compound, case, functional, remark, result
gas-phase ligand-exchange reaction SiBr4 + Si2H6 → SiHBr3 + SiH3SiH2Br, -, PBE0-D3(BJ)//ωB97X-D3(BJ), not checked against measurements, molar reaction enthalpy Δ_rH at T = 298 K -5.1 kJ mol⁻¹
protonolysis channel of the gas-phase AlF3 + HN(CH3)2 reaction leading to Al(N(CH3)2)F2 + HF, -, CCSD(T)//ωB97X-D3(BJ), -, molar reaction enthalpy Δ_rH at T = 298 K 80.0 kJ mol⁻¹
silylation channel of the gas-phase TaBr5 + SiH2Cl2 reaction leading to Ta(SiHCl2)Br4 + HBr, -, PBE0-D3(BJ)//ωB97X-D3(BJ), not checked against measurements, molar reaction enthalpy Δ_rH at T = 298 K 100.1 kJ mol⁻¹
gas-phase reaction CH3CH2OH + Si(O)(OSiH3)3 → CH3CHOH + Si(OH)(OSiH3)3, "second reactant: a molecular model of a non-bridging oxygen, which is an Si-O radical; surface modeled: silica", CCSD(T)//ωB97X-D3(BJ), not checked against measurements, molar reaction enthalpy Δ_rH at T = 298 K -119.3 kJ mol⁻¹
gas-phase reaction Si(CH3)3(N(CH3)2) + Si(OCH3)(OSiH3)3 → Si(CH3)3(OCH3) + Si(OSiH3)3(N(CH3)2), second reactant: a molecular model of a methoxy group; surface modeled: silica, r2SCAN-D4//ωB97X-D3(BJ), not checked against measurements, molar reaction enthalpy Δ_rH at T = 298 K -5.9 kJ mol⁻¹
gas-phase reaction MgCp2 + NH3 → MgCp(NH2) + CpH, -, r2SCAN-D4//PBE0-D3(BJ), not checked against measurements, ΔH(298 K) of reaction 104.6 kJ mol⁻¹
gas-phase reaction CH2C(OH)CHCO → CH2C(O)CHCO + H, -, r2SCAN-D4//PBE0-D3(BJ), not checked against measurements, enthalpy change for the reaction at 298 K 315.7 kJ mol⁻¹
the gas-phase reaction WF6 + Si(O)(OSiH3)2 → W(OSiF(OSiH3)2)F5, "second reactant: a molecular model of a silanone, which is an Si=O; surface modeled: silica", PW6B95-D3(BJ)//ωB97X-D3(BJ), not checked against measurements, molar reaction enthalpy Δ_rH at T = 298 K -349.9 kJ mol⁻¹